One impact of a neutral 5 eV Cl atom on Si(100)-(2×1):Cl with one Cl per dimer Si atom (incident along the normal, on a line that passes 1.91 Å from Si 1.2 Å below the top and 0.14 Å from Si 2.5 Å below the top, slab at 0 K) was studied in r2SCAN molecular dynamics (remark: one trajectory, not a mean), where its maximum depth d_max of Cl below the topmost host atom (negative above it) equals 1.48 angstrom, its smallest projectile–Cl internuclear distance during the collision equals 2.62 angstrom, its smallest projectile–Si internuclear distance during the collision equals 1.94 angstrom, its maximum recoil energy of any Si target atom equals 0.77 eV and its maximum recoil energy of any Cl target atom equals 0.23 eV.